DFT results

* GaVO4 in Cmcm, No. 63, +0.75% uniaxial strain parallel to [100]: HSE06 hybrid DFT longest O–X distance (X = first-shell neighbor) 2.010 Å, ⟨ε⊥⟩ -0.284 %
* GaBiC in R-3m, on the lattice of GaBiO: r2SCAN+rVV10 ⟨dNN⟩ 2.388 Å, mean C-site bond distance (CN = 4) 2.045 Å
* Ca2ZnO3 in P-3m1, No. 164: mBEEF enthalpy of formation -2.56 eV/atom
* CrRh4CuAl2 in P4/mmm, No. 123: SevenNet-l3i5 (machine-learned potential) arithmetic mean of the Voigt and Reuss shear moduli 67.81 GPa, Hill-averaged Young's modulus 184.0 GPa, elastic tensor component C11 345.3 GPa, elastic tensor component C12 118.5 GPa, elastic tensor component C13 189.1 GPa, elastic tensor component C33 246.3 GPa
* Ta3Nb4Fe in P4/mmm, No. 123, magnetic ordering: ferromagnetic: r2SCAN meta-GGA density of electronic states g(E) within roughly 0.4 eV on either side of the Fermi level 1.045 states/eV per atom, DOS spin polarization near EF 1.35 %, maximum local spin moment 1.880 μ_B
* PbSnS2 in Amm2, +0.5% biaxial strain in the (001) plane: DFT-LDA me* 0.20 mₑ
* C4H4O2 in P21, No. 4, at 0.5 gigapascals: DD-r2SCANH computed energy gap 7.11 eV
* Cs2PdHgBr6 in I4/mmm: GLLB-SC computed Eg (direct) 2.729 eV